Simulation summary

two-atom system of uncharged B and Re in free space, lowest state found, referenced to the free atoms / scalar-relativistic CCSD(T) (remark: not checked against measurements; lacks spin-orbit coupling, which matters here) / interaction energy (0.7 Å apart) 190.1 eV / interaction energy (0.8 Å apart) 112.1 eV / interaction energy (0.9 Å apart) 67.33 eV / interaction energy (1 Å apart) 40.39 eV / interaction energy (1.1 Å apart) 23.47 eV / interaction energy (1.2 Å apart) 12.75 eV
two-atom system of uncharged B and Tc in free space, lowest state found, referenced to the free atoms / scalar-relativistic ωB97M-V (remark: not checked against measurements) / interaction energy (0.9 Å apart) 53.78 eV / interaction energy (1 Å apart) 30.59 eV / interaction energy (1.1 Å apart) 15.85 eV / interaction energy (1.2 Å apart) 7.068 eV / interaction energy (1.3 Å apart) 1.858 eV / interaction energy (1.4 Å apart) -1.173 eV
an isolated pair of neutral Cd and Ta atoms, lowest electronic state found, relative to the separate atoms / scalar-relativistic ωB97M-V (remark: not checked against measurements) / interaction energy (0.9 Å apart) 415.9 eV / interaction energy (1 Å apart) 258.1 eV
two-atom system of uncharged F and La in free space, lowest state found, referenced to the free atoms / scalar-relativistic PBE0 (remark: not checked against measurements; the basis may hold a barely bound electron too tightly) / interaction energy (0.35 Å apart) 2540.9 eV
two-atom system of uncharged V and Xe in free space, lowest state found, referenced to the free atoms / scalar-relativistic r2SCAN (remark: not checked against measurements) / interaction energy (0.7 Å apart) 648.1 eV / interaction energy (0.8 Å apart) 411.0 eV / interaction energy (0.9 Å apart) 272.2 eV
two-atom system of uncharged He and Be in free space, lowest state found, referenced to the free atoms / scalar-relativistic r2SCAN (remark: not checked against measurements) / interaction energy (0.25 Å apart) 181.3 eV / interaction energy (0.3 Å apart) 131.5 eV / interaction energy (0.35 Å apart) 97.57 eV / interaction energy (0.4 Å apart) 73.27 eV / interaction energy (0.45 Å apart) 55.46 eV / interaction energy (0.5 Å apart) 42.26 eV
two-atom system of uncharged Lu and Pt in free space, lowest state found, referenced to the free atoms / scalar-relativistic ωB97M-V (remark: not checked against measurements; lacks spin-orbit coupling, which matters here) / interaction energy (1.8 Å apart) 0.987 eV / interaction energy (2 Å apart) -3.032 eV
an isolated pair of neutral Mg and Ge atoms, lowest electronic state found, relative to the separate atoms / scalar-relativistic r2SCAN (remark: not checked against measurements) / interaction energy (1.1 Å apart) 41.62 eV / interaction energy (1.2 Å apart) 28.62 eV / interaction energy (1.3 Å apart) 20.11 eV / interaction energy (1.4 Å apart) 14.27 eV / interaction energy (1.5 Å apart) 10.03 eV / interaction energy (1.6 Å apart) 6.746 eV
an isolated pair of neutral Co and Zn atoms, lowest electronic state found, relative to the separate atoms / scalar-relativistic PBE0 (remark: not checked against measurements) / interaction energy (0.6 Å apart) 664.5 eV / interaction energy (0.7 Å apart) 389.6 eV / interaction energy (0.8 Å apart) 238.1 eV / interaction energy (0.9 Å apart) 145.2 eV / interaction energy (1 Å apart) 89.08 eV / interaction energy (1.1 Å apart) 55.61 eV
two-atom system of uncharged Kr and Os in free space, lowest state found, referenced to the free atoms / scalar-relativistic MP2 (remark: not checked against measurements; lacks spin-orbit coupling, which matters here; less sure, as one determinant describes the pair poorly) / interaction energy (2 Å apart) 3.601 eV
two-atom system of uncharged Sr and Ru in free space, lowest state found, referenced to the free atoms / scalar-relativistic PBE0 (remark: not checked against measurements) / interaction energy (1.4 Å apart) 25.70 eV / interaction energy (1.5 Å apart) 14.87 eV / interaction energy (1.6 Å apart) 8.144 eV / interaction energy (1.8 Å apart) 1.858 eV / interaction energy (2 Å apart) -0.262 eV / interaction energy (2.2 Å apart) -0.820 eV
two-atom system of uncharged Li and Br in free space, lowest state found, referenced to the free atoms / scalar-relativistic r2SCAN (remark: not checked against measurements) / interaction energy (0.8 Å apart) 58.58 eV / interaction energy (0.9 Å apart) 39.42 eV / interaction energy (1 Å apart) 26.91 eV / interaction energy (1.1 Å apart) 17.85 eV / interaction energy (1.2 Å apart) 11.10 eV / interaction energy (1.3 Å apart) 6.156 eV
two-atom system of uncharged B and Zr in free space, lowest state found, referenced to the free atoms / scalar-relativistic MP2 (remark: not checked against measurements) / interaction energy (1.5 Å apart) 0.178 eV / interaction energy (1.6 Å apart) -1.321 eV / interaction energy (1.8 Å apart) -2.240 eV
two-atom system of uncharged P and Mo in free space, lowest state found, referenced to the free atoms / scalar-relativistic r2SCAN (remark: not checked against measurements) / interaction energy (0.2 Å apart) 11393.9 eV / interaction energy (0.25 Å apart) 6975.2 eV / interaction energy (0.3 Å apart) 4566.7 eV / interaction energy (0.35 Å apart) 3170.3 eV / interaction energy (0.4 Å apart) 2278.7 eV / interaction energy (0.45 Å apart) 1632.0 eV
an isolated pair of neutral Zr and Mo atoms, lowest electronic state found, relative to the separate atoms / scalar-relativistic MP2 (remark: not checked against measurements; less sure, as one determinant describes the pair poorly; far from CCSD(T), as second order isn't enough) / interaction energy (1.8 Å apart) -3.535 eV
two-atom system of uncharged F and Mg in free space, lowest state found, referenced to the free atoms / scalar-relativistic MP2 (remark: not checked against measurements) / interaction energy (0.1 Å apart) 8215.6 eV / interaction energy (0.15 Å apart) 4261.4 eV / interaction energy (0.2 Å apart) 2579.0 eV / interaction energy (0.25 Å apart) 1677.6 eV / interaction energy (0.3 Å apart) 1124.5 eV / interaction energy (0.35 Å apart) 770.7 eV
an isolated pair of neutral Be and Sr atoms, lowest electronic state found, relative to the separate atoms / scalar-relativistic CCSD(T) (remark: not checked against measurements) / interaction energy (0.35 Å apart) 962.6 eV / interaction energy (0.4 Å apart) 693.1 eV / interaction energy (0.45 Å apart) 507.4 eV / interaction energy (0.5 Å apart) 379.2 eV / interaction energy (0.6 Å apart) 226.0 eV / interaction energy (0.7 Å apart) 144.5 eV
two-atom system of uncharged H and Ba in free space, lowest state found, referenced to the free atoms / scalar-relativistic CCSD(T) (remark: not checked against measurements) / interaction energy (0.05 Å apart) 10382.4 eV / interaction energy (0.07 Å apart) 6479.0 eV / interaction energy (0.1 Å apart) 3762.2 eV / interaction energy (0.125 Å apart) 2613.5 eV / interaction energy (0.2 Å apart) 1155.1 eV / interaction energy (0.35 Å apart) 353.3 eV
an isolated pair of neutral P and Pb atoms, lowest electronic state found, relative to the separate atoms / scalar-relativistic MP2 (remark: not checked against measurements; lacks spin-orbit coupling, which matters here) / interaction energy (1 Å apart) 146.7 eV / interaction energy (1.1 Å apart) 94.80 eV / interaction energy (1.2 Å apart) 62.10 eV / interaction energy (1.3 Å apart) 40.70 eV / interaction energy (1.4 Å apart) 26.29 eV / interaction energy (1.5 Å apart) 16.44 eV
two-atom system of uncharged Ge and Ba in free space, lowest state found, referenced to the free atoms / scalar-relativistic CCSD(T) (remark: not checked against measurements) / interaction energy (0.4 Å apart) 4927.0 eV / interaction energy (0.45 Å apart) 3463.0 eV / interaction energy (0.5 Å apart) 2515.5 eV / interaction energy (0.6 Å apart) 1426.4 eV / interaction energy (0.7 Å apart) 854.1 eV / interaction energy (0.8 Å apart) 516.8 eV
two-atom system of uncharged He and Os in free space, lowest state found, referenced to the free atoms / scalar-relativistic LDA (remark: not checked against measurements; lacks spin-orbit coupling, which matters here) / interaction energy (2 Å apart) 0.330 eV / interaction energy (2.2 Å apart) 0.191 eV / interaction energy (2.4 Å apart) 0.104 eV / interaction energy (2.6 Å apart) 0.048 eV / interaction energy (2.8 Å apart) 0.014 eV / interaction energy (3 Å apart) -0.004 eV
two-atom system of uncharged Sn and Ir in free space, lowest state found, referenced to the free atoms / scalar-relativistic r2SCAN (remark: not checked against measurements) / interaction energy (0.9 Å apart) 477.7 eV / interaction energy (1 Å apart) 302.0 eV
an isolated pair of neutral Ga and In atoms, lowest electronic state found, relative to the separate atoms / scalar-relativistic Hartree-Fock (remark: not checked against measurements) / interaction energy (1.3 Å apart) 45.12 eV / interaction energy (1.4 Å apart) 29.66 eV / interaction energy (1.5 Å apart) 19.74 eV / interaction energy (1.6 Å apart) 13.22 eV / interaction energy (1.8 Å apart) 5.840 eV / interaction energy (2 Å apart) 2.342 eV
two-atom system of uncharged Ca and Rh in free space, lowest state found, referenced to the free atoms / scalar-relativistic PBE0 (remark: not checked against measurements) / interaction energy (0.6 Å apart) 903.4 eV / interaction energy (0.7 Å apart) 528.2 eV / interaction energy (0.8 Å apart) 304.3 eV / interaction energy (0.9 Å apart) 179.3 eV / interaction energy (1 Å apart) 108.4 eV / interaction energy (1.1 Å apart) 66.25 eV
two-atom system of uncharged K and Ru in free space, lowest state found, referenced to the free atoms / scalar-relativistic LDA (remark: not checked against measurements) / interaction energy (1.2 Å apart) 43.46 eV / interaction energy (1.3 Å apart) 27.29 eV / interaction energy (1.4 Å apart) 16.61 eV / interaction energy (1.5 Å apart) 9.425 eV / interaction energy (1.6 Å apart) 4.861 eV / interaction energy (1.8 Å apart) 0.436 eV
two-atom system of uncharged C and Pd in free space, lowest state found, referenced to the free atoms / scalar-relativistic Hartree-Fock (remark: not checked against measurements) / interaction energy (0.15 Å apart) 9089.5 eV / interaction energy (0.2 Å apart) 5367.1 eV / interaction energy (0.25 Å apart) 3382.8 eV / interaction energy (0.3 Å apart) 2213.7 eV / interaction energy (0.35 Å apart) 1503.8 eV / interaction energy (0.4 Å apart) 1059.9 eV
two-atom system of uncharged B and N in free space, lowest state found, referenced to the free atoms / scalar-relativistic Hartree-Fock (remark: not checked against measurements) / interaction energy (0.25 Å apart) 569.3 eV / interaction energy (0.3 Å apart) 380.0 eV / interaction energy (0.35 Å apart) 265.9 eV / interaction energy (0.4 Å apart) 194.1 eV / interaction energy (0.45 Å apart) 146.7 eV / interaction energy (0.5 Å apart) 113.8 eV
two-atom system of uncharged Al and Hf in free space, lowest state found, referenced to the free atoms / scalar-relativistic Hartree-Fock (remark: not checked against measurements; lacks spin-orbit coupling, which matters here) / interaction energy (0.9 Å apart) 177.3 eV / interaction energy (1 Å apart) 117.2 eV / interaction energy (1.1 Å apart) 77.84 eV / interaction energy (1.2 Å apart) 52.26 eV / interaction energy (1.3 Å apart) 35.10 eV / interaction energy (1.4 Å apart) 23.80 eV
system of two uncharged Mg atoms in free space, lowest state found, referenced to the free atoms / scalar-relativistic MP2 (remark: not checked against measurements) / interaction energy (1.4 Å apart) 12.51 eV / interaction energy (1.5 Å apart) 10.00 eV / interaction energy (1.6 Å apart) 8.069 eV / interaction energy (1.8 Å apart) 5.310 eV / interaction energy (2 Å apart) 3.416 eV / interaction energy (2.2 Å apart) 2.036 eV
two-atom system of uncharged Mg and Sn in free space, lowest state found, referenced to the free atoms / scalar-relativistic PBE0 (remark: not checked against measurements) / interaction energy (1.8 Å apart) 5.058 eV / interaction energy (2 Å apart) 1.915 eV / interaction energy (2.2 Å apart) 0.247 eV / interaction energy (2.4 Å apart) -0.561 eV
two-atom system of uncharged Li and Cd in free space, lowest state found, referenced to the free atoms / scalar-relativistic r2SCAN (remark: not checked against measurements) / interaction energy (2.4 Å apart) -0.005 eV / interaction energy (2.6 Å apart) -0.184 eV
two-atom system of uncharged Ne and Mn in free space, lowest state found, referenced to the free atoms / scalar-relativistic CCSD(T) (remark: not checked against measurements) / interaction energy (0.125 Å apart) 12099.1 eV / interaction energy (0.15 Å apart) 8755.3 eV / interaction energy (0.2 Å apart) 4981.8 eV / interaction energy (0.25 Å apart) 3106.4 eV / interaction energy (0.3 Å apart) 2088.3 eV / interaction energy (0.35 Å apart) 1470.6 eV